First-principles data

According to HISS+SOC, a P-on-C substitution (P_C) in CW2 (Pbcn) (dopant: P, 25%) has a density of states within about 0.4 eV of the Fermi level of 0.370 states/eV per atom.

According to hybrid DFT (HSE06), Ba2O6SnTi (Fm-3m) has a computed widest gap near the Fermi level of 4.445 eV and a computed gap between filled and empty levels of 4.445 eV.

According to r2SCAN+rVV10, Fe substituting for In in thortveitite-type In2Ge2O7 (C2/m) (1 in 8) has a computed widest gap near the Fermi level of 2.260 eV and a computed gap between filled and empty levels of 2.260 eV. Measurements on undoped In2Ge2O7 (C2/m) find a band gap of 4.43 eV.

According to r2SCAN0+SOC, N substituting for P in TaP (I41md) (1 in 18) has a computed gap between filled and empty levels of 0.091 eV.